Calculated properties

Formula & System & Functional & Remark & Height above the adsorbate-free surface's top heavy atom [Å] \\
\hline
OH-terminated amorphous SiO₂ (4.1 OH nm⁻²) & F atom (bonded to Ta; F-Ta 1.84 Å) of intact adsorbed TaF5, adsorption density 0.69 nm⁻² & r2SCAN+rVV10 & one small patch, and a learned potential made the glass; the surface is metastable, as it has a lower form & 3.7 \\